Within transition-state theory on r²SCAN+rVV10, the reaction SiH2(NEt2)2 → C8H21N2Si* + H* (by C-H scission; SiH2(NEt2)2 = bis(diethylamino)silane) at a full inhibitor layer of butanethiol (bound by BuSH → C4H9S* + ½ H2; 5.7 per nm²), less one molecule per cell, on clean Ru(0001) (at a gas pressure of 10 Pa, in a 1.57 nm² simulation cell) (remark: not checked against measurements; an unconfirmed saddle; assumes that the H is carried off; with estimated vibrations) is found to have a log10 of the net rate per site in s⁻¹, ignoring competing reactions (150 °C) of -9.3, a log10 of the net rate per site in s⁻¹, ignoring competing reactions (250 °C) of -8.2 and a log10 of the net rate per site in s⁻¹, ignoring competing reactions (350 °C) of -7.4. Within r²SCAN+rVV10, bis(ethylcyclopentadienyl)ruthenium adsorbed on a full inhibitor layer of butanethiol (bound by BuSH → C4H9S* + H*; 2.5 per nm²), less one molecule per cell, on pristine TiC(100) (in-plane cell area 1.21 nm²) (remark: not checked against measurements) is found to have a molecular adsorption energy (negative if bound) of -1.23 eV. The reaction [C2H6N]* + HfCl4 → Cl* + [C2H6N]HfCl3* at a full inhibitor layer of (dimethylamino)trimethylsilane (bound by SiMe3(NMe2) → SiC3H9* + C2H6N*; 1.2 per nm²) on W(110), with half a layer of O in threefold hollows (2×1) (1.70 nm² cell, gas at 10 Pa) was studied in transition-state theory on rev-vdW-DF2//r²SCAN+rVV10 (remark: not checked against measurements; a higher saddle may lie on the way; an unconfirmed saddle; other bonds change too; the product can fall back, so it assumes a further step that takes 1 s; with estimated vibrations), where its log10 of the net rate per site in s⁻¹, ignoring competing reactions (150 °C) equals -0.9, its log10 of the net rate per site in s⁻¹, ignoring competing reactions (250 °C) equals 0.6 and its log10 of the net rate per site in s⁻¹, ignoring competing reactions (350 °C) equals -1.3. Within transition-state theory on r²SCAN+rVV10, tricarbonyl(trimethylenemethane)ruthenium adsorbed on a full inhibitor layer of phenylphosphonic acid (bound by PhPO3H2 + OH* → PC6H6O3* + H2O; 3.4 per nm²) on amorphous SiO2 surface with an OH density of 4.1 nm⁻² (at a gas pressure of 10 Pa, in a 1.45 nm² simulation cell) (remark: not checked against measurements; one patch of a glass that a learned potential made; the slab has a lower form; with estimated vibrations) is found to have a log10 of the equilibrium fractional coverage by the intact molecule, ignoring reactions (250 °C) of -8.8. Within transition-state theory on ωB97M-V//r²SCAN+rVV10, the reaction O-H* + MoCp2H2 → O-MoH2(C5H5)* + CpH (MoCp2H2 = bis(cyclopentadienyl)dihydridomolybdenum) on amorphous HfO2 with 6.7 OH per nm² (1.19 nm² cell, gas at 10 Pa) (remark: r2SCAN+rVV10 missed its lab check on sticking probabilities; one patch of a glass that a learned potential made) is found to have a log10 of the rate constant of the reaction from the adsorbed state in s⁻¹ (250 °C) of -11.5. The reaction [C4H9S]* + MoO2Cl2 → Cl* + [C4H9S]MoO2Cl at a full inhibitor layer of butanethiol (bound by BuSH → C4H9S* + ½ H2; 5.6 per nm²) on clean Cu(110) (at a gas pressure of 10 Pa, in a 1.08 nm² simulation cell) was studied in transition-state theory on rev-vdW-DF2//r²SCAN+rVV10 (remark: not checked against measurements; a lower path may exist; from a constrained structure, not a true saddle; the top may be a constrained point on the way into the layer; with estimated vibrations), where its log10 of the rate constant of the reaction from the adsorbed state in s⁻¹ (400 °C) equals -7.3. Bis(ethylcyclopentadienyl)ruthenium adsorbed on a full inhibitor layer of methanesulfonic acid (bound by MeSO3H → CH3SO3* + ½ H2; 5.6 per nm²), less one molecule per cell, on pristine TiN(100) (at a gas pressure of 10 Pa, in a 1.78 nm² simulation cell) was studied in transition-state theory on optB88-vdW//r²SCAN+rVV10 (remark: not checked against measurements; with estimated vibrations), where its log10 of the equilibrium fractional coverage by the intact molecule, ignoring reactions (250 °C) equals -5.0. Within rev-vdW-DF2//r²SCAN+rVV10, bis(ethylcyclopentadienyl)ruthenium adsorbed on a full inhibitor layer of pyridine (bound by pyridine → pyridine*; 1.9 per nm²) on model Ru native oxide: disordered RuO2 overlayer on Ru(0001), 3.8 OH per nm² (in-plane cell area 1.57 nm²) (remark: not checked against measurements; its electronic state is in doubt; one patch of a glass that a learned potential made; the reference layer relaxed to a lower form) is found to have a molecular adsorption energy (negative if bound) of -0.95 eV. The reaction O-H* + MoO2Cl2 → O-MoOCl2(OH)* on Si-OH/Ge-H-terminated Si0.5Ge0.5(100), every dimer having OH on its Si and H on its Ge, on alternate sides of the row (in-plane cell area 1.22 nm²) was studied in HSE06-D3(BJ)//r²SCAN+rVV10 (remark: not checked against measurements; its electronic state is in doubt; one random arrangement of the alloy), where its reaction energy (from the separated reactants to the adsorbed products) equals -0.90 eV. Within transition-state theory on optB88-vdW//r²SCAN+rVV10 (no better than guessing on published processes), the initial uptake of bis(ethylcyclopentadienyl)ruthenium with no inhibitor on bare tetragonal W2N(001), of the β-Mo2N type versus methylated amorphous SiO2 (a model of SiOCH), with 2.8 Si-CH3 and 1.4 OH per nm² (precursor at 10 Pa) (remark: r2SCAN+rVV10 missed its lab check on sticking probabilities; first steps on ideal surfaces, not a film's selectivity; one patch of a glass that a learned potential made; the limits are for a further step that takes 1 s or no time; the slab has a lower form; the slab may have a lower form; this approach missed its lab check on selectivity; uptake on SiOCH may be too high; uptake on W2N(001) may be too high) is found to have a lower limit of log10 of the uptake rate on W2N(001) over that on SiOCH (150 °C) of 14.4 and a upper limit of log10 of the uptake rate on W2N(001) over that on SiOCH (150 °C) of 18.1. The reaction Ru(EtCp)2 → C14H17Ru* + H* (by C-H scission, and then H2O leaves to the gas; Ru(EtCp)2 = bis(ethylcyclopentadienyl)ruthenium) at a full inhibitor layer of (dimethylamino)trimethylsilane (bound by SiMe3(NMe2) + H* → SiC3H9* + C2H7N; 2.8 per nm²), less one molecule per cell, on wurtzite CoO(0001) with 5.7 bridging OH per nm² (a model of cobalt's native oxide) (1.40 nm² cell) was studied in optB88-vdW//r²SCAN+rVV10 (remark: not checked against measurements; this method nearly closes the oxide's gap), where its transition-state energy (relative to the separated reactants) equals -0.29 eV, its activation barrier (from the adsorbed state) equals 0.89 eV, its shift of the transition-state energy by the inhibitor (inhibited less uninhibited surface, each at its best site) equals -0.26 eV, its reaction energy (from the separated reactants to the adsorbed products) equals -0.47 eV and its reaction energy (from the separated reactants to the separated products) equals 0.10 eV. The reaction MoCl5 → MoCl4* + Cl* at a full inhibitor layer of octylphosphonic acid (bound by OctPO3H2 → OctPO3H2*; 4.5 per nm²), less one molecule per cell, on amorphous Al2O3 surface with an OH density of 7.2 nm⁻² (at a gas pressure of 10 Pa, in a 1.11 nm² simulation cell) was studied in transition-state theory on HSE06-D3(BJ)//r²SCAN+rVV10 (remark: not checked against measurements; a product has no bond to the surface, and might desorb; a surface atom is drawn up, over an unknown barrier; an unconfirmed saddle; one patch of a glass that a learned potential made; the reference layer relaxed to a lower form; the slab has a lower form; with estimated vibrations), where its log10 of the net rate per site in s⁻¹, ignoring competing reactions (250 °C) equals -10.7, its log10 of the net rate per site in s⁻¹, ignoring competing reactions (400 °C) equals -8.9 and its log10 of the net rate per site in s⁻¹, ignoring competing reactions (550 °C) equals -7.7. Tetrakis(dimethylamido)hafnium adsorbed on a full inhibitor layer of bis(dimethylamino)dimethylsilane (bound by SiMe2(NMe2)2 + H* → SiC4H12N* + C2H7N; 2.0 per nm²) on a-MoO3 with 4.1 OH/nm² (Mo native oxide model) (in-plane cell area 1.46 nm²) was studied in optB88-vdW//r²SCAN+rVV10 (remark: not checked against measurements; includes a rearrangement of the surface; one patch of a glass that a learned potential made), where its molecular adsorption energy (negative if bound) equals -1.46 eV. Within r²SCAN+rVV10, the reaction Mo(PhEt)2 → Mo(PhEt)* + PhEt (Mo(PhEt)2 = bis(ethylbenzene)molybdenum) on silicon (100) surface, 2×1 dimer reconstruction, with one chlorine atom on each dimer atom (in-plane cell area 1.18 nm²) (remark: this method missed its lab check on barriers; a lower path may exist; an electron probably moves on adsorption; from a constrained structure, not a true saddle; its electronic state is in doubt) is found to have an activation barrier (from the adsorbed state) of 2.25 eV. Within transition-state theory on r²SCAN+rVV10 (no better than guessing on published processes), the initial uptake of dichlorobis(cyclopentadienyl)hafnium with no inhibitor on bare cubic TaN(100), distorted versus amorphous SiO2 with 4.1 OH per nm² (10 Pa precursor partial pressure) (remark: this method missed its lab check on sticking probabilities; first steps on ideal surfaces, not a film's selectivity; one patch of a glass that a learned potential made; the limits are for a further step that takes 1 s or no time; the reference surface relaxed to a lower form; the slab has a lower form; this approach missed its lab check on selectivity; uptake on SiO2 may be too low; uptake on TaN(100) may be too high) is found to have a lower limit of log10 of the uptake rate on TaN(100) over that on SiO2 (150 °C) of 0.0 and a upper limit of log10 of the uptake rate on TaN(100) over that on SiO2 (150 °C) of 2.0. Within transition-state theory on optB88-vdW//r²SCAN+rVV10, the reaction N-[C6H12BO2]* + HfCl4 → N-HfCl3* + [C6H12BO2]Cl at a full inhibitor layer of pinacolborane (bound by HBpin + H* → BC6H12O2* + H2; 1.7 per nm²), less one molecule per cell, on amorphous Si3N4 with 4.3 NH2 and 4.3 NH per nm² (1.16 nm² cell, gas at 10 Pa) (remark: not checked against measurements; its edge-sharing tetrahedra may be unusually reactive; one patch of a glass that a learned potential made; the slab has a lower form; with estimated vibrations) is found to have a log10 of the net rate per site in s⁻¹, ignoring competing reactions (150 °C) of -15.2, a log10 of the net rate per site in s⁻¹, ignoring competing reactions (250 °C) of -9.8 and a log10 of the net rate per site in s⁻¹, ignoring competing reactions (350 °C) of -6.1.